Calculated properties

At the r2SCAN+rVV10 level, a surface O atom (bonded to 3 Hf, and to Al of the adsorbate; 2.5 Å below the adsorbate-free surface's top heavy atom) beside intact adsorbed AlHMe2 on amorphous HfO2 surface at a coverage of 6.7 OH per nm² (θ = 0.84 nm⁻²) (remark: one small patch, and a learned potential made the glass) shows a shortest O–Hf bond length of 2.21 Å, a longest O–Hf bond length of 2.32 Å and an O–Al bond length to the adsorbate of 1.84 Å.

At the GGA-PBEsol level, the band of the O-H stretch of weakly hydrogen-bonded OH bonded to Si (the higher in wavenumber of 2 such; one mode per cell) at the reacting site before the step O-HfI3* + H → O-HfI2* + HI (earlier: HfI4 binds at O-H and loses I as HI) on hydroxylated α-cristobalite SiO2(101) (single silanols, 4.9 OH/nm²) (1.6 nm² surface cell) (remark: such values missed their lab check in r2SCAN+rVV10) shows a vibrational frequency in the harmonic approximation of 3471 cm-1.